Calculated properties

Crystal; System; Theory; Remark; Result
Al(N(CH3)2)2(CH3) adsorbed on Al-terminated γ-TiAl(110); -; rev-vdW-DF2; this method missed its lab check on binding energies; G_ads (harmonic), 10 Pa, 400 °C -0.36 eV
Al(EtCp)Cl2 adsorbed on Al-terminated Ni2Al3(10-11); -; r2SCAN+rVV10//rev-vdW-DF2; the same calculation in rev-vdW-DF2 missed its lab check on binding energies; "G_ads (harmonic), 10 Pa, 200 °C -1.18 eV; G_ads (harmonic), 10 Pa, 300 °C -0.91 eV; G_ads (harmonic), 10 Pa, 400 °C -0.65 eV"
Al(N(CH3)2)2Cl adsorbed on Al/Cu-terminated θ-CuAl2(101); -; optB88-vdW//rev-vdW-DF2; the same calculation in rev-vdW-DF2 missed its lab check on binding energies; "G_ads (harmonic), 10 Pa, 200 °C -0.98 eV; G_ads (harmonic), 10 Pa, 300 °C -0.67 eV; G_ads (harmonic), 10 Pa, 400 °C -0.35 eV"
Al(CH3CH(CH2)CH3)2(CH2CHCH2) adsorbed on Al-terminated NiAl(100); -; optB88-vdW//rev-vdW-DF2; the same calculation in rev-vdW-DF2 missed its lab check on binding energies; "G_ads (harmonic), 10 Pa, 200 °C -1.74 eV; G_ads (harmonic), 10 Pa, 300 °C -1.42 eV; G_ads (harmonic), 10 Pa, 400 °C -1.11 eV"
CH₂CF₂ on the (100) surface of rhodium; -; rev-vdW-DF2; this method missed its lab check on binding energies; "G_ads (harmonic), 10 Pa, 200 °C -0.16 eV; G_ads (harmonic), 10 Pa, 300 °C 0.09 eV; G_ads (harmonic), 10 Pa, 400 °C 0.34 eV"
CH₃CH₂OH on the (111) surface of platinum; -; rev-vdW-DF2; this method missed its lab check on binding energies; "G_ads (harmonic), 10 Pa, 200 °C 0.52 eV; G_ads (harmonic), 10 Pa, 300 °C 0.76 eV; G_ads (harmonic), 10 Pa, 400 °C 1.00 eV"
CH3NH2 adsorbed on Al/Cu-terminated η2-CuAl(001) (axes b < c < a); -; RPBE//rev-vdW-DF2; the same calculation in rev-vdW-DF2 missed its lab check on binding energies; "G_ads (harmonic), 10 Pa, 200 °C 0.46 eV; G_ads (harmonic), 10 Pa, 300 °C 0.70 eV; G_ads (harmonic), 10 Pa, 400 °C 0.94 eV"
HCN adsorbate on the Al/Ru-terminated RuAl(110) facet; -; r2SCAN+rVV10//rev-vdW-DF2; "the same calculation in rev-vdW-DF2 missed its lab check on binding energies; the slab's lower magnetic state isn't used"; "G_ads (harmonic), 10 Pa, 200 °C -1.32 eV; G_ads (harmonic), 10 Pa, 300 °C -1.06 eV; G_ads (harmonic), 10 Pa, 400 °C -0.81 eV"
SiCl₃CH₃ surface species on C54-TiSi₂(131) with Si and Ti in the outermost layer (axis lengths a < b < c); -; r2SCAN+rVV10//rev-vdW-DF2; the same calculation in rev-vdW-DF2 missed its lab check on binding energies; "G_ads (harmonic), 10 Pa, 200 °C 0.22 eV; G_ads (harmonic), 10 Pa, 300 °C 0.47 eV; G_ads (harmonic), 10 Pa, 400 °C 0.70 eV"
cyclo[CH(SiCl₃)CHCHCHCH]* on Mo/Si-terminated MoSi₂ (110) (tetragonal phase); -; optB88-vdW//rev-vdW-DF2; "the same calculation in rev-vdW-DF2 missed its lab check on binding energies; some starts fell apart, so it may be short-lived"; "G_ads (harmonic), 10 Pa, 200 °C -0.25 eV; G_ads (harmonic), 10 Pa, 300 °C 0.06 eV; G_ads (harmonic), 10 Pa, 400 °C 0.37 eV"
SiI₄/HfSi(210) (Si termination, lattice parameters b < c < a); -; optB88-vdW//rev-vdW-DF2; "the same calculation in rev-vdW-DF2 missed its lab check on binding energies; an adsorbate has partly split; a pose with a barely broken bond is lower; some starts fell apart, so it may be short-lived"; "G_ads (harmonic), 10 Pa, 200 °C -2.23 eV; G_ads (harmonic), 10 Pa, 300 °C -1.97 eV; G_ads (harmonic), 10 Pa, 400 °C -1.73 eV"
CH₂CNH adsorbed on the (010) surface of NiSi with mixed Ni/Si termination (lattice parameters b < a < c); -; RPBE//rev-vdW-DF2; the same calculation in rev-vdW-DF2 missed its lab check on binding energies; "G_ads (harmonic), 10 Pa, 200 °C -0.48 eV; G_ads (harmonic), 10 Pa, 300 °C -0.19 eV; G_ads (harmonic), 10 Pa, 400 °C 0.09 eV"
MoOBr/Mo₅Si₃(110) (Si-terminated); -; r2SCAN+rVV10//rev-vdW-DF2; the same calculation in rev-vdW-DF2 missed its lab check on binding energies; "G_ads (harmonic), 10 Pa, 200 °C -3.55 eV; G_ads (harmonic), 10 Pa, 300 °C -3.25 eV; G_ads (harmonic), 10 Pa, 400 °C -2.95 eV"
CH3NH2 adsorbed on Al-terminated D023-ZrAl3(110); -; RPBE//rev-vdW-DF2; the same calculation in rev-vdW-DF2 missed its lab check on binding energies; "G_ads (harmonic), 10 Pa, 200 °C 0.58 eV; G_ads (harmonic), 10 Pa, 300 °C 0.82 eV; G_ads (harmonic), 10 Pa, 400 °C 1.06 eV"
MeCpH adsorbed on Ir(100); MeCpH: 1-methylcyclopentadiene; RPBE//rev-vdW-DF2; the same calculation in rev-vdW-DF2 missed its lab check on binding energies; "G_ads (harmonic), 10 Pa, 200 °C 0.08 eV; G_ads (harmonic), 10 Pa, 300 °C 0.39 eV; G_ads (harmonic), 10 Pa, 400 °C 0.69 eV"
CH₃F adsorbate on the Co/Si-terminated CoSi₂(110) facet; -; rev-vdW-DF2; this method missed its lab check on binding energies; "G_ads (harmonic), 10 Pa, 200 °C 0.75 eV; G_ads (harmonic), 10 Pa, 300 °C 0.95 eV; G_ads (harmonic), 10 Pa, 400 °C 1.14 eV"